{"formula": "4H-silicon carbide", "case": "substitutional Ti impurity at the C site, 4H phase, off-center Ti_C(h) in the +2 charge state, akin to a vacancy-interstitial complex, without electron-phonon scattering, orientationally averaged", "xc": "HSE06 (partly with r²SCAN force constants) + T-matrix and Boltzmann transport", "remark": "the same calculation in r2SCAN missed its lab check on dopants that give free carriers; the defect's scattering is probably a little low; rough, as it's largely extrapolated to long waves; from a small supercell, whose images affect the defect strongly", "κ_ph (T = 300 K, n_def = 1 × 10²¹ cm⁻³) [W m⁻¹ K⁻¹]": 66.4}
{"formula": "heavily bismuth-doped SiGe (F-43m, 1.5×10²¹ dopant atoms/cm³ on 6.25% of the germanium sites)", "case": "chemically ordered alloy, periodic neutral impurities, r2SCAN lattice of the undoped host, spin-orbit coupling neglected", "xc": "LAK on r²SCAN geometries", "remark": "not checked against measurements", "number of free electrons donated by each dopant atom": 1}
{"formula": "N_O in low-density a-InGaZnO4 (4.75 g/cm³)", "case": "O site, pre-defect nearest-neighbor distances 1.84 Å (Ga), 2.02 Å (Ga), 2.25 Å (In), 2.35 Å (Zn)", "xc": "DFT (r2SCAN)", "remark": "a learned potential made the glass; not checked against measurements, and a related check on crystals missed; a single hole may be bound too weakly; one site in one model", "donor ionization energy (0/+1) [eV]": 0.74, "(-1/0) acceptor level below the conduction band [eV]": 0.71, "(0/+1) donor level above the valence band [eV]": 0.71, "acceptor ionization energy (-1/0) [eV]": 0.74}
{"formula": "clean NiSi(010) (Pnma setting, b the shortest axis)", "case": "surface Si atom (bonded to 4 Ni and Si, and to Si of the adsorbate; 0.1 Å above the adsorbate-free surface's top heavy atom) beside intact adsorbed SiCl4, adsorbed at an areal density of 0.89/nm²", "xc": "r²SCAN+rVV10", "remark": "the thin slab distorts; the surface is metastable, as it has a lower form; at best metastable, as a reacted form is lower", "smallest bonded Si–Ni distance [Å]": 2.28, "longest Si–Ni bond length [Å]": 2.45, "bond distance R(Si–Si) [Å]": 2.49, "bond distance r(Si–Si) to the adsorbate [Å]": 2.40}
{"formula": "amorphous In-Ga-Zn oxide (In:Ga:Zn = 1:1:2)", "case": "O atom (bonded to 1 In and 2 Zn; 3.20 Å from the defect) at interstitial H (charge -1; as a hydroxyl; nearest metals Zn at 2.3 Å, In at 2.5 Å, In at 2.8 Å, Zn at 2.8 Å and Ga at 3.1 Å)", "xc": "DFT (r2SCAN)", "remark": "not checked against measurements; a learned potential made the glass; it may ionize in a larger cell; metals trap two of the electrons, and in HSE06 such forms are almost never as stable as charge +1; includes a lasting rearrangement of the glass; without the cell's charged background, about 0.2 eV higher per unit of positive charge; with the core hole its sign may differ", "O 1s binding energy shift in the initial-state approximation, relative to the O mean in the pristine film [eV]": -0.40, "initial-state O 1s core-level binding energy shift relative to the same atom in the defect-free structure [eV]": -0.19}
{"formula": "polar orthorhombic (Pca21) HfO2 with Y on 6.25% of the cation sites and Ta on 6.25% of the cation sites", "case": "(001) film at -2% biaxial strain, one quasi-random Hf28Y2Ta2O64 cell", "xc": "r²SCAN+rVV10", "effective coordination number of oxygen": 3.4, "mean O bond length [Å]": 2.112}
{"formula": "neutral Au atom interacting with a neutral Pb atom in vacuum", "case": "collision: head-on, energy: CM frame, electronic state: lowest found", "xc": "scalar-relativistic Hartree-Fock", "remark": "not checked against measurements; lacks spin-orbit coupling, which matters here", "r_min at 1 eV [Å]": 2.200, "r_min at 3 eV [Å]": 2.066, "r_min at 10 eV [Å]": 1.851, "r_min at 30 eV [Å]": 1.611, "r_min at 100 eV [Å]": 1.331}
{"formula": "SrPtSi", "sg": "P2_13, #198", "case": "DFT-r2SCAN optimised crystal structure", "xc": "hybrid DFT (HSE06)", "ballistic-limit conductance per cross-sectional area, current crossing the (001) plane [×10¹⁵ S/m²]": 0.171, "ballistic-limit conductance per cross-sectional area, current crossing the (110) plane [×10¹⁵ S/m²]": 0.183, "ballistic-limit conductance per cross-sectional area, current crossing the (111) plane [×10¹⁵ S/m²]": 0.190}
{"formula": "MFM capacitor at V = 0 (film: Pca21 Hf0.5Zr0.5O2 (001), both electrodes: W (110))", "case": "single-domain ordered alloy 8 cation planes thick, atomically sharp interfaces, body-centered cubic tungsten strained to the film, top contact with aluminum replacing every outermost cation and 1/2 oxygen removed per replaced cation, polarization measured from cubic fluorite and directed toward that contact", "xc": "r²SCAN+rVV10", "remark": "not checked against measurements", "polarization along the film normal for the mid-film structure at zero electric field, with respect to cubic fluorite [μC/cm²]": 55.0, "mid-film electric displacement [μC/cm²]": 54.7, "out-of-plane strain ε_33 at the film's midplane (reference: bulk at the same in-plane lattice) [%]": -0.1, "average out-of-plane polar off-centering of cations relative to anions in the bulk [Å]": 0.29}
{"formula": "clean m-ZrO2(-111)", "case": "ligand transfer O* + SO2Cl2 → O-SO2Cl* + Cl*, which hands Cl to a top Zr atom (originally bonded to 6 O), lateral cell area of 1.33 nm²", "xc": "rev-vdW-DF2//r²SCAN+rVV10", "remark": "not checked against measurements", "barrier height measured from the adsorbed state [eV]": 0.50, "TS energy relative to separated reactants [eV]": -0.24, "activation energy of the reverse reaction [eV]": 2.66, "effective activation energy E_a,eff (largest uphill climb from any state to a later one) [eV]": 0.50}
{"formula": "clean Mo(110) surface", "case": "full inhibitor layer of (dimethylamino)dimethyl(octyl)silane (bound by SiMe2(nOct)(NMe2) → SiC12H28N* + ½ H2), 1.54 nm² supercell, coverage of 2.6 molecules/nm²", "xc": "r²SCAN+rVV10", "mean C-Mo bond length to the surface [Å]": 2.40, "mean Si-Mo bond length to the surface [Å]": 3.15, "mean N-Mo bond length to the surface [Å]": 2.42, "mean Bader charge of the largest adsorbed fragment of a molecule [e]": -0.71, "supercell dipole moment change from the uninhibited surface, positive when the positive end points to the vacuum [e Å]": 1.86}
{"formula": "monoclinic (P21/c) HfO2 with Nb on 12.5% of the cation sites and N on 6.25% of the anion sites", "case": "stress-free, one quasi-random Hf28Nb4O60N4 cell", "xc": "r²SCAN+rVV10", "remark": "not checked against measurements", "bulk modulus K (VRH) [GPa]": 209, "shear modulus (Voigt–Reuss–Hill average) [GPa]": 105}
{"formula": "third intermediate in the aqueous cleavage of the Si-O bond of Si(OSiH3)(OH)2-OSiH3 (a cluster model of SiO2) by water", "case": "3 further explicit waters, in pure water, associative path; at this point: adduct", "xc": "ωB97M-V/SMD//B3LYP-D4", "Si-O Wiberg bond order (bond to the leaving group)": 0.36, "IAO atomic charge at the Si centre [e]": 1.88, "IAO atomic charge on the departing O atom [e]": -0.84}
{"formula": "gas-phase dissociative ionization e⁻ + W(tBu)Cl5 → WCl5 + tBu⁺ + 2 e⁻", "xc": "ωB97M-V//ωB97X-D3(BJ)", "remark": "not checked against measurements", "thermodynamic energy threshold E_thr at 0 K [eV]": 7.07}
{"formula": "CO2 adsorbed on TiN(111), with a full layer of NH in the places of the next N", "case": "coverage 1.08 per nm², reacted: CHNO2 (with NH from the surface, on Ti)", "xc": "r²SCAN+rVV10", "remark": "not checked against measurements; an idealized termination; other products may be lower", "energy change on reactive adsorption of the gas-phase molecule (negative if exothermic) [eV]": -0.45}
{"formula": "dissociative electron capture by WF5(NH2) in the gas phase giving WF5 + NH2⁻", "xc": "B2GP-PLYP-D3(BJ)//ωB97X-D3(BJ)", "remark": "not checked against measurements", "thermodynamic energy threshold E_thr at 0 K [eV]": 2.79}
{"formula": "the gas-phase dissociative electron attachment e⁻ + Zr(NH2)(NMe2)2 → Zr(NMe2)2⁻ + NH2", "xc": "r²SCAN-D4//ωB97X-D3(BJ)", "remark": "not checked against measurements", "thermodynamic energy threshold E_thr at 0 K [eV]": 4.00}
{"formula": "process Al(Me-amd)(C2H5)2_ad → Al(Me-amd)(C2H5)_ad + C2H5_ad on the Al/Ir-terminated IrAl(110) slab", "case": "Me-amd: N,N'-dimethylacetamidinate", "xc": "optB88-vdW//rev-vdW-DF2", "remark": "this method puts whole depositions too far uphill", "reaction energy E_rxn, non-interacting separate adsorbates [eV]": -0.37}
{"formula": "α-cristobalite SiO2(101) with 4.9 single silanols per nm²", "case": "recoil ejection of OH from the surface, 1.63 nm² cell, 0 K, one simulation of a 7.357 eV kick along the outward normal to the whole OH unit, which is anchored by 1 O-Si bond and whose O sits 0.18 Å below the top atom", "xc": "r²SCAN molecular dynamics", "spin magnetic moment within the atom-centered spheres of the OH at 6.15 fs into the trajectory [Bohr magnetons]": 0.00, "spin magnetic moment within the atom-centered spheres of the OH at 13.55 fs into the trajectory [Bohr magnetons]": 0.00, "spin magnetic moment within the atom-centered spheres of the OH at 22.46 fs into the trajectory [Bohr magnetons]": 0.42, "spin magnetic moment within the atom-centered spheres of the OH at 35.96 fs into the trajectory [Bohr magnetons]": 0.63, "spin magnetic moment within the atom-centered spheres of the OH at 50.96 fs into the trajectory [Bohr magnetons]": 0.66, "spin magnetic moment within the atom-centered spheres of the OH at 70.46 fs into the trajectory [Bohr magnetons]": 0.72}
{"formula": "amorphous oxide of In and Zn in the atomic ratio 1:2", "case": "O atom (bonded to 2 In and 3 Zn; 3.41 Å from the defect) at interstitial H (charge -1; as a hydroxyl; nearest metals Zn at 2.5 Å, Zn at 2.5 Å, Zn at 2.6 Å, Zn at 2.6 Å and In at 2.7 Å)", "xc": "DFT (r2SCAN)", "remark": "such values missed their lab check; a learned potential made the glass; it may ionize in a larger cell; metals trap two of the electrons, and in HSE06 such forms are almost never as stable as charge +1", "electric quadrupole coupling constant C_Q of the O-17 nucleus [MHz]": 2.85, "asymmetry η_Q of the quadrupole coupling tensor": 0.66}
{"formula": "hydroxyl-terminated α-Al2O3(0001), 15.3 bridging OH per nm²", "case": "reaction O-H* + BCl3 → O-BCl2* + HCl (first ligand exchange), 1.37 nm² slab cell", "xc": "transition-state theory on HSE06-D3(BJ)//r²SCAN+rVV10", "remark": "r2SCAN+rVV10 missed its lab check on barriers; the products lie above the transition state", "common logarithm of the rate constant in s⁻¹ for the adsorbed reactant to cross the barrier at 100 °C": 8.8, "common logarithm of the rate constant in s⁻¹ for the adsorbed reactant to cross the barrier at 200 °C": 9.6, "common logarithm of the rate constant in s⁻¹ for the adsorbed reactant to cross the barrier at 300 °C": 10.2, "common logarithm of the rate constant in s⁻¹ for the adsorbed reactant to cross the barrier at 400 °C": 10.6}
{"formula": "the fcc Cu(111) / about 10 Å of melt-quenched Ta2ON / fcc Cu(111) junction", "case": "the lowest in energy of 3 small samples, listed from the bottom up, close-packed rows parallel, the two leads twinned", "xc": "DFT (r2SCAN)", "remark": "a learned potential made the glass", "mean Bader partial charge of Ta in the interlayer [e]": 1.67, "mean Bader partial charge of N in the interlayer [e]": -1.67, "mean Bader partial charge of O in the interlayer [e]": -1.30}
{"formula": "gaseous Ir(thd)(CO)2⁻", "case": "doublet, anion of: dicarbonyl(2,2,6,6-tetramethyl-3,5-heptanedionato)iridium", "xc": "ωB97X-D3(BJ)", "Ir–O interatomic distance (central atom to ligand) [Å]": 2.018, "Ir–C interatomic distance (central atom to ligand) [Å]": 1.835, "C–Ir–C angle [deg]": 91, "smallest ∠(C–Ir–O) [deg]": 90, "largest angle subtended at Ir by C and O [deg]": 179, "O–Ir–O angle [deg]": 89}
{"formula": "gas-phase dissociation SnMe3(OSiH3)⁻ → SnMe2(OSiH3)⁻ + CH3", "xc": "ωB97M-V//ωB97X-D3(BJ)", "remark": "not checked against measurements; the ion is at best metastable; a dipole-bound anion wouldn't show in this basis", "dissociation energy at 0 K [eV]": 0.68}